Calculated properties

When hexagonal WMo₃S₈ (#187) is calculated with PBE+D3(BJ), the a is 3.149 Å, the length of lattice vector c is 24.16 Å, the calculated density is 5.827 g/cm³, the ⟨dNN⟩ is 2.401 Å, the smallest first-neighbour distance of molybdenum is 2.399 Å and the first-shell Mo bond distance (max.) is 2.400 Å.